| compound | symmetry | theory | energy of formation [eV per atom] | experiment |
|---|---|---|---|---|
| AlB2-type manganese diboride | - | r2SCAN+D3 | -0.36 | formation enthalpy -94.1 kJ/mol (hexagonal, 298.15 K) |
| tetragonal Fe2B | I4/mcm | revPBE+D3 | -0.37 | formation enthalpy -17 kcal/mol (298 K) |
| szomolnokite (FeSO4·H2O) | C2/c | DFT (LDA) | -1.42 | formation enthalpy -1243.7 kJ/mol for FeSO4(H2O) (298 K) |
| rock-salt ThN | Fm-3m | DFT-PBE | -1.55 | formation enthalpy -391.2 kJ/mol (298 K) |
| Th2S3 | Pnma | r2SCAN+D4 | -2.26 | formation enthalpy -262 kcal/mol (298 K) |
| hexagonal dipalladium silicide | - | r2SCAN0 | -0.86 | formation enthalpy -240 kJ/mol, or -0.828 eV/atom (298 K) |
| Ba<sub>2</sub>InSbSe<sub>5</sub> | Cmc2<sub>1</sub>, orthorhombic | r2SCAN0 | -1.47 | - |
| NaSb | P21/c | r2SCAN, corrected for spin-orbit coupling | -0.46 | formation enthalpy -15.8 kcal/mol, or -0.343 eV/atom (monoclinic, 298 K) |